interstitial Ag atom in OSG (SiCOH) with two methyl groups per three Si atoms, charge q = +1, average of all cells | RPA on r2SCAN's orbitals (remark: not checked against measurements; the glass is a bond-switching model; from 1 of 4 cells) | change from r2SCAN in the barrier to migrate 10 Å from the lowest site 0.06 eV